DFT results

Compound; Space group; Case; Method; Remark; Result
Mg₄GeSe₅; I4/m, No. 87; +1.5% biaxial strain in (001), no Poisson relaxation; PBEsol; -; static dielectric constant 65.7
Zr2SSe2Te; P3m1; -; rVV10; without LO-TO splitting; maximum zone-center phonon frequency (no LO-TO splitting) 288 cm⁻¹
SrPdAl₃; I4mm, No. 107; [001], [110] shear strain component = +2.25%; HISS; -; calculated E_gap 0.00 eV
Rb3SeO4F; P-43m; -; r2SCAN; -; lowest zone-center optical phonon frequency (negative if imaginary) 27.07 cm⁻¹
NbTa₅C₆; P3̄m1, No. 164; -; PET-OMat-S (machine-learned potential); -; "G_Hill 174.5 GPa; E_VRH 441.4 GPa; elastic stiffness coefficient c11 533.1 GPa; elastic stiffness coefficient c12 183.2 GPa; elastic stiffness coefficient c13 221.6 GPa; elastic stiffness coefficient c33 493.7 GPa"
sodium hexafluorostannate; P3̄1m, No. 162; -; HSE06; -; calculated E_gap 7.74 eV
orthorhombic WSnO₄; -; -; HSE06; -; longest Sn bond length in the first coordination shell 2.381 Å
IrAgCu₂; P4/mmm, No. 123; at a pressure of 5 GPa; LDA; without LO-TO splitting; maximum zone-center phonon frequency (no LO-TO splitting) 271 cm⁻¹